{"compound": "bare Mo(110) surface versus an amorphous Si3N4 surface with 4.3 NH2 per nm² and 4.3 NH per nm²", "system": "initial uptake of bis(acetylacetonato)dioxomolybdenum after the inhibitor bis(dimethylamino)dimethylsilane (100 Pa; a full layer wherever it stays), precursor partial pressure 10 Pa", "method": "transition-state theory on optB88-vdW//r²SCAN+rVV10 (no better than guessing on published processes)", "remark": "r2SCAN+rVV10 missed its lab check on sticking probabilities; first steps on ideal surfaces, not a film's selectivity; one patch of a glass that a learned potential made; the limits are for a further step that takes 1 s or no time; the slab has a lower form; this approach missed its lab check on selectivity; uptake on Mo(110) may be too high; uptake on Si3N4 may be too low", "lower bound on the orders of magnitude by which uptake is faster on Mo(110) than on Si3N4 at 150 °C": -3.7, "upper limit of log10(R_Mo(110)/R_Si3N4) for uptake at 150 °C": 0.1}